Crystal & Symmetry & Case & Functional & Remark & Result \\
\hline
hydroxylated α-Al2O3(0001), with 15.3 bridging OH per nm² & - & surface O atom (bonded to 2 Al, and to Al of the adsorbate; level with the adsorbate-free surface's top heavy atom) beside the adsorbed product of the step O-H* + AlMe2(OiPr) → O-AlMe(OiPr)* + CH4, coverage 0.73 per nm² & r2SCAN on r2SCAN+rVV10 geometries & the product may have lower forms & Bader charge of O (ground state) -1.66 e; Bader charge of O (with the core hole, counting its charge) -0.93 e \\
H/Si(111) at a coverage of one H on every top-layer Si atom & - & etch step (*Si)3Si(OH) + H2O(g) + NH3(g) → (*Si)2Si(OH)2 + *SiH + NH3(g) (H2O breaking the Si-Si back bond, with NH3 as the proton's relay), 1.15 nm² slab model & r2SCAN+rVV10 & - & change in the cell's outward dipole (after the step, with any gaseous product gone, from the surface before the step) 0.03 e Å \\
clean (2 × 1) Ge(001) surface & - & band of the Ge-Si stretch of SiH bonded to two Cl and Ge (one mode per cell) at the reacting site after the step SiH2Cl2(g) → SiHCl2* + H* (at the two atoms of one dimer (bare Ge and bare Ge)), A$_{cell}$ = 2.6 nm² & DFT-PBEsol & the product may have lower forms & harmonic wavenumber 338 cm-1 \\
HfZrO4 & Pc & Y on Zr's site, polar orthorhombic phase, Hf and Zr in alternate (001) planes, charge 0, spin 1/2, about C1 symmetry, nucleus: Hf with 7 O at 2.09 to 2.24 Å, 2.11 Å from the atom with the most spin & DD-PBE0 on HSE06 geometries & a lower, rearranged state exists & net spin on the atom (in its Voronoi cell) -0.010 electrons \\
zinc-blende indium phosphide & - & $\mathrm{In_{i}}$, net spin moment: 0 μB for charge +3, 1 μB for charge +2 & DD-r2SCAN & - & mass-weighted displacement ΔQ between the charge states (+3/+2) 1.38 amu^½ Å; largest displacement of an atom between the charge states (+3/+2) 0.06 Å \\
hexagonal gallium nitride & - & $\mathrm{B_{Ga}}$–$\mathrm{O_{N}}$ pair, charge +1, Cs symmetry, local vibrational mode: the 2nd highest of 10 & RPBE at r2SCAN's lattice & - & harmonic wavenumber 927 cm-1 \\
carbon & Fd-3m & $\mathrm{Ni_{i}}$, q = +1, S = 1/2, n$_{def}$ = 1 × 10²⁰ cm⁻³, no scattering by free electrons or holes & r2SCAN + T-matrix and Boltzmann transport & this method missed its lab check on dopants that give free carriers; leaves out scattering by the defect's spin or reorientation; may not be converged in the phonon mesh; rough, as its electronic state depends on the k-points; rough, as an atom is too loosely held to be harmonic & lattice thermal conductivity at 300 K (free paths limited by boundaries to 20 nm) 54.4 W/(m K); lattice thermal conductivity at 300 K (free paths limited by boundaries to 100 nm) 119 W/(m K); lattice thermal conductivity at 300 K (free paths limited by boundaries to 1000 nm) 179 W/(m K) \\
N vacancy with added H and F near the interface of Si3N4 on the polar faces of GaN & - & Ga-face (0001) GaN/a-Si$_{3}$N$_{4}$ interface 1, 1.2 Å into the Si$_{3}$N$_{4}$ & hybrid DFT (HSE06) & one site in one model; not checked against measurements & binding energy (positive if bound) relative to a free H atom and a free F atom (Fermi level at the CBM of GaN) 7.06 eV \\
amorphous In-Ga-Zn-O (In:Ga:Zn = 4:1:1) & - & In atom (bonded to 4 O at 2.05 to 2.11 Å), defect-free quenched configuration #7 & HSE06 on r2SCAN geometries & such values missed their lab check, which had only other elements; a learned potential made the glass & quadrupole coupling C_Q of ¹¹⁵In -231 MHz \\
surface dissociation step CH$_{2}$CCHC* + * → CH$_{2}$CCC* + H* on Co/Si-terminated CoSi$_{2}$(110) & - & - & harmonic transition-state theory on rev-vdW-DF2 & this method missed its lab check on barriers & log10 of the forward rate constant in s⁻¹ (200 °C) 3.8; log10 of the forward rate constant in s⁻¹ (300 °C) 5.5; log10 of the forward rate constant in s⁻¹ (400 °C) 6.7; log10 of the backward rate constant in s⁻¹ (300 °C, per site at unit coverages) 8.8 \\
w-aluminum nitride & - & $\mathrm{Mg_{Al}}$–$\mathrm{Vac_{Al}}$ pair, charge 0, spin 1, about Cs symmetry, nucleus: Al with 4 N at 1.85 to 1.90 Å, 4.65 Å from the atom with the most spin, mean of 2 alike & r2SCAN on HSE06 geometries & the ground state is unsure; may be spin-contaminated & quadrupole coupling eQVzz/h of ²⁷Al 3.29 MHz; net spin on the atom (in its Voronoi cell) -0.001 electrons \\
fluorinated (110)-oriented rutile SnO$_{2}$ with a surface fluorine concentration of 9.3 atoms nm⁻² & - & reaction Sn(NH2)* + 3 F* → Sn vacancy + SnF3(NH2)(g) at a top Sn atom (originally bonded to 5 O and 1 F), A = 1.29 nm² per surface cell & rev-vdW-DF2//r2SCAN+rVV10 & not checked against measurements; a state may be metastable; sensitive to the slab's thickness & desorption energy of the etch product 4.73 eV \\
aqueous-phase scission of the Si-O linkage by F⁻ in the Si(CH$_{3}$)(OH)$_{2}$-OSiH$_{3}$ cluster representing a low-κ organosilicate dielectric & - & 1 explicit waters beyond the reactants, c(etchant) = 1 mol/L, associative & PBE0-D3(BJ)/SMD//B3LYP-D4 & this method missed its lab check; with so few waters the barrier may be far off & Gibbs energy barrier at 25 °C (largest rise from the reactants or any minimum reached first) 46.3 kJ/mol; log10 of the Eyring rate per bond in s⁻¹ (25 °C, 1 mol/L of etchant) 4.7 \\
(-111)-oriented monoclinic HfO$_{2}$ after surface hydroxylation (2.3 × 10¹⁴ terminal and 2.3 × 10¹⁴ bridging OH groups/cm²) & - & Si atom (bonded to 3 H, and to O of the surface) of intact adsorbed SiH3Cl, θ = 0.76 nm⁻² & r2SCAN ΔSCF on r2SCAN+rVV10 geometries & its lab check passed, but had no case like this; partly dissociated, with a bond stretched by over 18%; at best metastable, as a reacted form is lower & core-level Si 2p3/2 binding energy (from the vacuum level of the adsorbate-free surface, calibrated to one measured line) 106.24 eV \\
a-GaZnO (Ga:Zn = 2:1) & - & O atom (bonded to 3 Ga; 2.84 Å from the defect) at an O vacancy holding one H (charge -1; as H on metal; the missing O was bonded to 2 Ga and 1 Zn; nearest metals Ga at 1.4 Å, Zn at 1.8 Å, Ga at 2.2 Å, Ga at 3.1 Å and Ga at 3.2 Å) & LAK on r2SCAN geometries & such values missed their lab check; a learned potential made the glass; metals trap two of the electrons & quadrupole coupling C_Q of ¹⁷O 5.89 MHz \\
wurtzite GaN with 4.17% Ca and 4.17% Ge on the cation sublattice & - & zero stress, single Ga$_{44}$Ca$_{2}$Ge$_{2}$N$_{48}$ SQS, homogeneous polarization switching via the nonpolar h-BN-like phase & DFT (LDA) & not checked against measurements & switching barrier 454.0 meV per formula unit; energy of the reversed state relative to the start, with the dopants left in place 1.7 meV per formula unit; spontaneous polarization (half the charge switched along c) 134.6 μC/cm² \\
monoclinic ZrO2 & P21/c & Sn on Zr's site, net spin 1 μB at charge -1 and 0 μB at charge -2 & DD-r2SCAN & one charge is never the lowest (negative U); such values missed their lab check & vertical emission energy if radiative (electron capture at charge -1) 0.33 eV; vertical photoionization energy (electron release from charge -2) 2.59 eV \\
CH2 adsorbed on Ru(0001) precovered with 1.3 hfac per nm² & - & 1.59 nm² cell, hfac: hexafluoroacetylacetonate & RPBE//rev-vdW-DF2 & the same calculation in rev-vdW-DF2 missed its lab check on clean surfaces; the clean surface's cell may differ in width & change in adsorption energy from the clean surface (positive if weaker) -0.06 eV \\
MgF$_{2}$ bulk & P42/mnm & etch reaction MgF2(s) + Htfac(g) → MgF(tfac)(g) + HF(g) (tfac = trifluoroacetylacetonate) & HSE06-D3(BJ)//r2SCAN+rVV10 & only r2SCAN+rVV10 has a lab check's verdict & overall reaction energy per atom removed 3.34 eV \\
clean Ta(110) & - & ordered monolayer of the phosphonic acid C11H25O3P (R-PO(OH)2 → RPO3H* + ½ H2, R = undecyl), molecules packed at 5.21 per nm², 2 to a cell & optB88-vdW on rev-vdW-DF2 geometries & not checked against measurements & reaction energy per molecule (from the uncoated surface and the gas, negative if favourable) -4.33 eV \\
amorphous In-Ga-Zn oxide (In:Ga:Zn = 3:1:1) & - & In atom (bonded to 5 O; 3.57 Å from the defect) at interstitial H (charge -1; as H on metal; nearest metals Ga at 1.8 Å, In at 1.9 Å, Zn at 3.0 Å, In at 3.4 Å and In at 3.4 Å) & DFT (r2SCAN) & such values missed their lab check, which had only other elements; a learned potential made the glass; usually not the lowest form at this charge & quadrupole coupling C_Q of ¹¹⁵In -218 MHz; field-gradient asymmetry η 0.45 \\
single F-for-O substitution in an amorphous oxide with cation composition In:Ga:Zn = 2:1:2 & - & O site originally coordinated by two Zn (2.00, 2.10 Å) and two In (2.15, 2.18 Å), Fermi level at the CBM, relative to ½F$_{2}$ and ½O$_{2}$ & HISS & a learned potential made the glass; not checked against measurements; one site in one model; includes a lasting rearrangement of the glass & formation energy (charge -1) 1.46 eV \\
first transition state in the aqueous cleavage of the Hf-O bond of Hf(OH)3-OY(OH)2(H2O) (a cluster model of doped or mixed HfO2) by F⁻ & - & 3 further explicit waters, etchant at 1 mol/L, a path on which the metal first binds the new group; at this point: Hf-F forms & ωB97M-V/SMD//B3LYP-D4 & - & Hf-F Wiberg bond order (forming bond) 0.08 \\
the gas-phase protolysis Pt(MeCp)(CH3)I2 + HI → Pt(MeCp)I3 + CH4 & - & - & transition-state theory with Eckart tunneling on PBE0-D3(BJ)//ωB97X-D3(BJ) & the same calculation in ωB97M-V missed its lab check on rates & log10 of the rate constant in cm³ molecule⁻¹ s⁻¹ (100 °C, high-pressure limit) -30.6; log10 of the rate constant in cm³ molecule⁻¹ s⁻¹ (200 °C, high-pressure limit) -27.1; log10 of the rate constant in cm³ molecule⁻¹ s⁻¹ (300 °C, high-pressure limit) -24.8; log10 of the rate constant in cm³ molecule⁻¹ s⁻¹ (400 °C, high-pressure limit) -23.1 \\
a-InZnO (In:Zn = 5:1) & - & In atom (neighbours O at 2.03, 2.12 and 2.19 Å; H at 1.78 Å; nearest metal Zn at 3.30 Å; 1.78 Å from the defect) at an O vacancy holding one H (charge +1; as H on metal; the missing O was bonded to 4 In; nearest metals In at 2.0 Å, In at 2.4 Å, In at 2.5 Å, In at 2.7 Å and Zn at 3.1 Å) & DFT (r2SCAN) & such values missed their lab check, which had only other elements; a learned potential made the glass & quadrupole coupling C_Q of ¹¹⁵In -367 MHz; field-gradient asymmetry η 0.33 \\
amorphous InGaZnO$_{4}$ & - & O atom (bonded to 1 Ga and 3 Zn; 3.40 Å from the defect) at an O vacancy holding one H (charge -1; as H on metal; the missing O was bonded to 3 In and 1 Zn; nearest metals In at 2.1 Å, In at 2.1 Å, In at 2.4 Å, Zn at 2.4 Å and Zn at 3.0 Å) & DFT (r2SCAN) & such values missed their lab check; a learned potential made the glass; it may ionize in a larger cell; metals trap two of the electrons, and in HSE06 such forms are almost never as stable as charge +1 & quadrupole coupling C_Q of ¹⁷O -2.07 MHz; field-gradient asymmetry η 0.89 \\
SiH2Cl2 adsorbed on Si-terminated PtSi(011) (axes b < a < c) precovered with 4.4 PF3 per nm² & - & lateral cell area: 1.58 nm² & rev-vdW-DF2 & this method missed its lab check on clean surfaces; the layer has a lower arrangement that the search missed; the search may have missed a lower arrangement of the layer & adsorption energy (negative if bound) -0.25 eV; change in adsorption energy from the clean surface (positive if weaker) 0.11 eV \\
reaction Ni(EtCp)2* + H* → Ni(EtCp)* + EtCpH* on Ni(111) & - & EtCpH: 1-ethylcyclopentadiene & optB88-vdW//rev-vdW-DF2 & the same calculation in rev-vdW-DF2 missed its lab check; the path may rise further; only an estimate, as no saddle converged & activation barrier from the separately adsorbed reactants 0.39 eV \\
dissociation of adsorbed Rh(CH$_{2}$CHCH$_{2}$)(CO)$_{2}$ into adsorbed Rh(CO)$_{2}$ and CH$_{2}$CHCH$_{2}$ on the Al/Rh-terminated RhAl(110) surface bearing 2.0 CH$_{3}$CH(CH$_{2}$)CH$_{3}$ per nm² & - & lateral cell area: 1.01 nm² & rev-vdW-DF2 & this method missed its lab check on clean surfaces' barriers; the layer rearranges into a higher form than its reference, and a lower one may exist & activation barrier from the adsorbed reactant 0.61 eV; energy of the transition state relative to the gas-phase reactant -2.46 eV; energy of the transition state less that on the clean surface, both relative to the gas -0.04 eV \\
O vacancy with added H and F near the interface of orthorhombic Hf0.5Zr0.5O2(100) on amorphous SiO2 & - & in o-Hf$_{0.5}$Zr$_{0.5}$O$_{2}$, 0.3 Å away from interface 1 & DFT (r2SCAN) & one site in one model; the same calculation in HSE06 missed its lab check & transition level above valence band of orthorhombic Hf0.5Zr0.5O2 (+2/0) 2.73 eV; transition level above valence band of orthorhombic Hf0.5Zr0.5O2 (0/-2) 4.26 eV \\
hafnium silicate & I4$_{1}$/amd & $\mathrm{Pt_{i}}$ & DD-RSH-CAM & a lower state may be missing; spin-orbit coupling matters here, and is left out; less sure for a partly filled d or f shell; this method missed its lab check & transition level above valence band (-2/-4) 7.91 eV; transition level below conduction band (-2/-4) 0.98 eV \\
one CO molecule on free-standing monolayer h-BN with a triangular 16-atom hole (ten B and six N) whose 12 rim atoms are replaced by O & - & physisorbed configuration on the upper face of the relaxed defect, whose top and bottom faces differ & HSE06-D3(BJ) on r2SCAN+rVV10 geometries & - & computed gap between the filled and empty levels at Γ (in a periodic sheet of 112 atoms) 6.03 eV \\